compound & symmetry & functional & result \\
\hline
Ca-Ga-Al compound CaGa$_2$Al & Cmcm, orthorhombic & r2SCAN & unscreened Drude plasma energy 4.78 eV; lowest of the three principal unscreened plasma energies 4.40 eV; ħω of the lowest plasmon 13.48 eV; total solar absorptance of an opaque surface 36 %; VLT (10 nm film) 15 %; hyperbolic bandwidth 0.00 eV \\
Cu$_{12}$Al$_3$Ge (copper aluminum germanide) & P4/mmm, tetragonal & r2SCAN & hyperbolic bandwidth 0.00 eV; average interband dielectric loss factor ε″ over the 800–2500 nm band 18 \\
La$_2$IrPd$_3$Ge$_4$ (lanthanum iridium palladium germanide) & P4mm, tetragonal & r2SCAN & small-sphere absorption in water over the 400–700 nm range 24 μm²/μm³; small-sphere absorption in water over the 700–1350 nm range 6.2 μm²/μm³ \\
Mn-Pt compound MnPt$_3$ & I4/mmm, tetragonal & r2SCAN & Mn 3d contribution to N(E$_F$) in states per eV per Mn atom 0.16; Pt 5d contribution to N(E$_F$) in states per eV per Pt atom 0.70 \\
CsGdCrS$_3$ (cesium gadolinium chromium sulfide) & Cmcm, orthorhombic & r²SCAN+rVV10 shifted to the HSE06 gap & zero-frequency electronic refractive index 2.22; high-frequency relative permittivity 4.91; real part of the complex refractive index at 589 nm 2.39; Δn(λ → ∞) 0.259; birefringence Δn at 589 nm 0.401; direct absorption edge (α = 1 μm⁻¹) 2.27 eV \\
BaSrPdO$_3$ (barium strontium palladium oxide) & C2/m, monoclinic & r²SCAN shifted to the HSE06 gap & calculated absorption onset relative to the band gap 1.35 eV; direct absorption edge (α = 10 μm⁻¹) 3.54 eV; direct absorption coefficient at 589 nm 0.00 per μm; η$_{max}$ of an ideal 0.5 μm thick solar cell (direct transitions only) 3.0 % \\
Sr-Ir-Au compound Sr$_6$IrAu & C2/m, monoclinic & r²SCAN+rVV10 & ε$_2$ at 0.5 eV excluding the intraband (Drude) term 42; ε$_2$ at 0.75 eV excluding the intraband (Drude) term 30; ε$_2$ at 1 eV excluding the intraband (Drude) term 22; ε$_2$ at 1.25 eV excluding the intraband (Drude) term 19; ε$_2$ at 1.5 eV excluding the intraband (Drude) term 16; ε$_2$ at 2 eV excluding the intraband (Drude) term 9.0 \\
ScGaBr$_4$ (scandium gallium bromide) & C2/m, monoclinic & r²SCAN+rVV10 & m$_e$* 1.80 m_0 \\
Sr-Cu-Ga compound Sr$_3$Cu$_4$Ga$_4$ & I-43m, cubic & r2SCAN & free-carrier plasma frequency 3.86 eV; RMS Fermi velocity 4.79 ×10⁵ m/s; ρλ 16.4 ×10⁻¹⁶ Ω m² \\
WNi2Pt2 & C2/m & r2SCAN & enthalpy of formation -0.21 eV atom⁻¹ \\
Hg3AsI3 & Pm & r²SCAN+rVV10 & enthalpy of formation -0.23 eV atom⁻¹ \\
Y-Pd-Au compound YPd$_{14}$Au & P4/mmm, tetragonal & r2SCAN & unscreened Drude plasma energy 4.40 eV; lowest of the three principal unscreened plasma energies 3.91 eV; plasmonic figure of merit −ε′/ε″ at 633 nm 0.68; total solar absorptance of an opaque surface 30 %; VLT (10 nm film) 25 %; hyperbolic bandwidth 0.00 eV \\
C$_{15}$H$_8$N$_2$OS & P2$_1$, monoclinic & HSE06 & calculated minimum direct band gap 2.82 eV; calculated SOC-corrected band gap 2.63 eV \\
CuTa$_4$Te$_4$Se$_4$ & F-43m, cubic & r2SCAN & CIELAB lightness 59; CIELAB a* 8; b* value -5; CIELAB chroma 9 \\
SnCl$_4$·5H$_2$O & C2/c, monoclinic & r²SCAN+rVV10 & bulk modulus B$_0$ 19 GPa \\
Sc2AuC & P63/mmc & r2SCAN & enthalpy of formation -0.71 eV atom⁻¹ \\